First-principles data

triclinic Ba2Se3 (P-1, triclinic), (010) surface, thickness t = 19.6 Å
functional: r2SCAN+SOC
EA: 1.8 eV

orthorhombic CsI5Tl4 (Immm, orthorhombic), (100) surface, thickness t = 9.9 Å
functional: DFT (PBEsol)
EA: 2.5 eV

orthorhombic In2SSe (Pmn2_1, orthorhombic), (110) surface, thickness t = 7.6 Å
functional: DFT (PBEsol)
EA: 4.6 eV

trigonal BaCaLi2P2 (P-3m1, trigonal), (11-20) surface, thickness t = 6.6 Å
functional: DFT (PBEsol)
EA: 2.6 eV